RPA@r2SCAN gives La3RhIn4 (Im-3m) (remark: doubtful: the cell and its end members may not have kept one structure) an energy of mixing from RhIn and LaIn in the Pm-3m structure of 338.7 meV/atom.